DFT-PBE predicts that the (10-10) surface of 1T-PdTe2 (7.1 Å thick film) has a work function of 4.8 eV.
DFT (LDA) predicts that the (010) surface of BiF2N2V (space group #65) (11.3 Å thick film) has a work function of 5.0 eV.